First-principles data

crystal & system & functional & remark & result \\
\hline
W_2 on clean distorted-cubic TaN(100) & most stable configuration found, no reaction with the surface & RPBE & the same calculation in r2SCAN+rVV10 missed its lab check; rests on an intact structure that is metastable against reacting with the surface; a soft, vacancy-free slab, unlike the real crystal & binding energy per atom against isolated adatoms (positive if bound) 0.93 eV; energy to detach one atom as an isolated adatom 1.85 eV; energy per atom relative to the bulk metal 3.00 eV; binding energy per atom against free atoms (positive if bound) 4.65 eV \\
cluster of 3 In atoms on adsorbate-free tetragonal W$_2$N(001) isostructural with β-Mo$_2$N & most stable configuration found, no reaction with the surface & PBEsol & the same calculation in r2SCAN+rVV10 missed its lab check; the surface is metastable, as it has a lower form & binding energy per atom against isolated adatoms (positive if bound) -0.03 eV; energy to detach one atom as an isolated adatom 0.23 eV; binding energy per atom against free atoms (positive if bound) 3.47 eV \\
Ru ad-cluster of 5 atoms on a freestanding MoS$_2$ sheet one layer thick, lacking one in 16 of its top S atoms & most stable configuration found, no reaction with the surface & PBEsol & the same calculation in r2SCAN+rVV10 missed its lab check; each separated part has a vacancy of its own & binding energy per atom against isolated adatoms (positive if bound) 0.13 eV; energy to split into adsorbed clusters of 3 and 2 atoms 0.78 eV \\
a 4-atom Ag cluster on Ag(111) & lowest form found, unreacted with the surface & RPBE & the same calculation in r2SCAN+rVV10 missed its lab check & binding energy per atom against isolated adatoms (positive if bound) 0.13 eV; energy to detach one atom as an isolated adatom 0.30 eV; energy per atom relative to the bulk metal 0.35 eV; binding energy per atom against free atoms (positive if bound) 1.67 eV; energy to split into adsorbed clusters of 2 and 2 atoms 0.41 eV \\
a 5-atom Cu cluster on Si(100)-(2×1), with one H on each dimer atom & lowest form found, unreacted with the surface & rev-vdW-DF2 & the same calculation in r2SCAN+rVV10 missed its lab check; an atom lies within the surface; includes the cost of raising sunken adatoms to the surface; rests on an intact structure that is metastable against reacting with the surface & binding energy per atom against isolated adatoms (positive if bound) 0.64 eV; energy to detach one atom as an isolated adatom 0.85 eV \\
3-atom Ir cluster on the bare RuO$_2$(110) surface & most stable configuration found, no reaction with the surface & RPBE & the same calculation in r2SCAN+rVV10 missed its lab check; rests on an intact structure that is metastable against reacting with the surface; the slab's magnetism may be an artefact & binding energy per atom against isolated adatoms (positive if bound) 0.67 eV; energy to detach one atom as an isolated adatom 1.05 eV \\
W_2 on 2D hexagonal BN (monolayer) & most stable configuration found, no reaction with the surface & r2SCAN+rVV10 & this method missed its lab check; the flat form isn't level & binding energy per atom against isolated adatoms (positive if bound) 1.92 eV; energy to detach one atom as an isolated adatom 3.85 eV; energy per atom relative to the bulk metal 6.09 eV; binding energy per atom against free atoms (positive if bound) 2.26 eV \\
a 3-atom Ru cluster on graphene & lowest form found, unreacted with the surface & r2SCAN+rVV10 & this method missed its lab check & binding energy per atom against isolated adatoms (positive if bound) 1.32 eV; energy to detach one atom as an isolated adatom 2.32 eV; energy per atom relative to the bulk metal 3.95 eV; binding energy per atom against free atoms (positive if bound) 2.72 eV \\
cluster of 5 Pt atoms on the clean β-Mo$_2$N(001) surface & most stable configuration found, no reaction with the surface & r2SCAN+rVV10 & this method missed its lab check; the slab's magnetism may be an artefact; a cluster changed between flat and heaped in this method & binding energy per atom against isolated adatoms (positive if bound) 0.03 eV; energy per atom relative to the bulk metal -0.05 eV; binding energy per atom against free atoms (positive if bound) 6.16 eV \\
W2 cluster on Ti(0001) & most stable configuration found, no reaction with the surface & RPBE & the same calculation in r2SCAN+rVV10 missed its lab check; the slab's magnetism may be an artefact & binding energy per atom against isolated adatoms (positive if bound) 0.45 eV; energy to detach one atom as an isolated adatom 0.90 eV; energy per atom relative to the bulk metal 1.80 eV; binding energy per atom against free atoms (positive if bound) 5.85 eV \\
Ag_6 on low-temperature (α) cristobalite SiO$_2$(101), 4.9 F·nm⁻² & most stable configuration found, no reaction with the surface & rev-vdW-DF2 & the same calculation in r2SCAN+rVV10 missed its lab check & binding energy per atom against isolated adatoms (positive if bound) 1.38 eV; energy per atom relative to the bulk metal 1.23 eV; binding energy per atom against free atoms (positive if bound) 1.53 eV; energy to split into adsorbed clusters of 4 and 2 atoms 2.02 eV; energy to split into adsorbed clusters of 3 and 3 atoms 3.17 eV \\
Mo_4 cluster on monolayer WS$_2$ & most stable configuration found, no reaction with the surface & HSE06+D3(BJ)//r2SCAN+rVV10 & the same calculation in r2SCAN+rVV10 missed its lab check & binding energy per atom against isolated adatoms (positive if bound) 1.69 eV; binding energy per atom against free atoms (positive if bound) 2.74 eV; energy to split into adsorbed clusters of 2 and 2 atoms 2.81 eV \\